DFT results

With MN15-L, we obtain for rocksalt NZr (+1.5% shear deformation between [001] and [110]) a density of states within about 0.2 eV of the Fermi level of 0.316 states/eV per atom and a mean Fermi velocity of 10.67 10⁵ m/s.